Simulation summary

When gold substituting for nickel (Au_Ni) in triclinic Nb5Ni4P4 (P-1, No. 2) (substitution level 1/8) is calculated with DFT (PBEsol), the substitution energy is 2.01 eV.
When manganese substituting for molybdenum (Mn_Mo) in rhombohedral C4HfMoZr2 (R3m, No. 160) (substitution level 1/4) is calculated with DFT (r2SCAN), the substitution energy is 0.85 eV.
When antimony substituting for germanium (Sb_Ge) in monoclinic AsCa2GaGe (P2_1/m, No. 11) (substitution level 1/6) is calculated with r2SCAN+rVV10 (remark: doubtful: it includes the strain energy of another functional's geometry), the substitution energy is -0.49 eV.
When lead substituting for scandium (Pb_Sc) in CrB-type scandium monosilicide (substitution level 1/14) is calculated with MACE-MPA-0 (machine-learned potential), the substitution energy is 3.35 eV.
When Sb substituting for Bi (site 2 of 2) in MgFeBi2O6 (R3) (1 in 8) is calculated with r2SCAN+rVV10 (remark: doubtful: it includes the strain energy of another functional's geometry), the substitution energy is -1.32 eV.
When Ga substituting for In (site 1 of 6) in In3P2Sb (Cm) (1 in 18) is calculated with MS0 (remark: doubtful: it includes the strain energy of another functional's geometry), the substitution energy is 0.06 eV.
We ran DFT (PBEsol) on antimony substituting for tin (Sb_Sn) (8-fold site) in hexagonal Hf5Sn4 (P6_3/mcm, No. 193) (substitution level 1/16) and found that its substitution energy is -0.31 eV.
When silver substituting for platinum (Ag_Pt) (next to 3 Pt and 3 Te) in mitrofanovite Pt3Te4 (R-3m, No. 166) (substitution level 1/12) is calculated with DFT (PBEsol), the substitution energy is 1.11 eV.
We ran DFT (r2SCAN) on tantalum substituting for titanium (Ta_Ti) (6-fold site) in ε-titanium monoxide (substitution level 1/18) and found that its substitution energy is 2.46 eV.
When titanium substituting for arsenic (Ti_As) in cubic silver(I) arsenate (P-43n, No. 218) (substitution level 1/4) is calculated with DFT (r2SCAN), the substitution energy is -3.91 eV.
When aluminum substituting for arsenic (Al_As) (next to 3 Pd and 6 Y) in trigonal AsPdY (P31m, No. 157) (substitution level 1/9) is calculated with MS-B86bl (remark: doubtful: it includes the strain energy of another functional's geometry), the substitution energy is 2.19 eV.
We ran DFT (LDA) on Ni substituting for Pt (site 4 of 4) in V2Pt9Au (P4/mmm) (1 in 18) (remark: doubtful: it includes the strain energy of another functional's geometry) and found that its substitution energy is 0.17 eV.